| compound | symmetry | theory | remark | energy of mixing from ZrMn2 and HfMn2 in the P63/mmc structure [meV/atom] |
|---|---|---|---|---|
| ordered Hf0.75Zr0.25Mn2 | #156 | PBE | doubtful: it includes the strain energy of another functional's geometry | 0.203 |